Simulation summary

PET-OMAD-S (machine-learned potential) gives In substituting for Si (site 1 of 5) in SnSi5Ge5C in Pm (1 in 10) a substitution energy E_sub of -0.61 eV.
PBEsol+D3(BJ) gives monoclinic In2SiGeO7 in Cm an electron effective mass of 0.31 m₀.
DFT-PBEsol gives the (010) surface of monoclinic magnesium metavanadate (MgV2O6) in C2/m (d_slab = 6.9 Å) a CBM depth below vacuum of 4.76 eV.
DFT-PBE predicts that the (11-20) surface of rhombohedral TiNbCN in R3m (d_slab = 9.2 Å) has a DOS near E_F (about ±0.2 eV) of 0.361 states/eV per atom.